Computed values

At the HSE06 on r2SCAN+rVV10 geometries level, a free-standing ZrO$_{2}$ slab (parent phase: polar orthorhombic Pca21, orientation: (001), cation layers: 6) (polar axis c, with 2 × (O replaced by 2 F) on each face per 27 Å² cell, faces named by its polarization as cut) (remark: not checked against measurements; the film left that phase as it relaxed, and what it became depends on the search; the k-mesh can miss a band edge) shows an IP of the P+ surface of 8.67 eV, an IP (P⁻ surface) of 8.67 eV, a depth of the conduction band minimum below the vacuum level of the positive polar face of 3.09 eV, an electron affinity χ of the negatively poled surface of 3.09 eV and a calculated band gap E$_{g}$ (counting any surface states) of 5.58 eV.
According to one-shot HSE06 on r2SCAN+rVV10 orbitals and geometries, a free-standing HfO$_{2}$ slab (parent phase: polar orthorhombic Pca21, orientation: (111), cation layers: 5) (polar axis c, with 1 × (NH2⁻ added on the positive face and H⁺ added on the negative face) per 45 Å² cell) (remark: not checked against measurements; sensitive to the arrangement of H; the k-mesh can miss a band edge) has an IP of the P+ surface of 6.81 eV, an IP (P⁻ surface) of 6.66 eV, a depth of the conduction band minimum below the vacuum level of the positive polar face of 1.27 eV, an electron affinity χ of the negatively poled surface of 1.12 eV and a calculated band gap E$_{g}$ (counting any surface states) of 5.54 eV.
According to one-shot HSE06 on r2SCAN+rVV10 orbitals and geometries, a free-standing Hf$_{0.5}$Zr$_{0.5}$O$_{2}$ slab (parent phase: polar orthorhombic Pca21, orientation: (111), cation layers: 3) (polar axis c, Hf and Zr in alternate planes, bare) (remark: not checked against measurements; the k-mesh can miss a band edge) has an IP of the P+ surface of 7.08 eV, an IP (P⁻ surface) of 7.96 eV, a depth of the conduction band minimum below the vacuum level of the positive polar face of 2.09 eV, an electron affinity χ of the negatively poled surface of 2.96 eV and a calculated band gap E$_{g}$ (counting any surface states) of 5.00 eV.